First-principles data

At the DFT-r2SCAN level, tetragonal PtPdNiMo [No. 99] shows a bulk modulus B of 237 GPa.

At the DFT-r2SCAN level, rhombohedral AlZn2Au4Mg [No. 166] shows a bulk modulus B of 119 GPa.

According to DFT-r2SCAN, MnP-type ZrTe has a bulk modulus B of 91 GPa.

At the DFT-r2SCAN level, trigonal W2NaCs3O8 [No. 164] shows a bulk modulus B of 27 GPa.

At the DFT-r2SCAN level, trigonal GeSi [No. 164] shows a bulk modulus B of 84 GPa.

According to DFT-r2SCAN, antiperovskite Co3MgC has a bulk modulus B of 183 GPa.

According to DFT-r2SCAN, orthorhombic GaPt4Ni [No. 65] has a bulk modulus B of 238 GPa.

According to DFT-r2SCAN, triclinic GeSi15 [No. 2] has a bulk modulus B of 95 GPa.

At the DFT-r2SCAN level, trigonal Al3Y9O2 [No. 164] shows a bulk modulus B of 72 GPa.

According to DFT-r2SCAN, Pd4Cu5B [C2/m] has a bulk modulus B of 165 GPa.

According to DFT-r2SCAN, monoclinic Pt4Rh3Ni2 [No. 12] has a bulk modulus B of 240 GPa.

According to DFT-r2SCAN, hexagonal SnTi4Hf [No. 191] has a bulk modulus B of 109 GPa.

According to DFT-r2SCAN, SbB2O4F [P32] has a bulk modulus B of 78 GPa.

At the r²SCAN+rVV10 level, monoclinic GaTeS3 [No. 14] shows a bulk modulus B of 22 GPa.

According to DFT-r2SCAN, CsAlO2 [Fd-3m] has a bulk modulus B of 102 GPa.

At the r²SCAN+rVV10 level, rhombohedral Bi2TeSe2 [No. 160] shows a bulk modulus B of 32 GPa.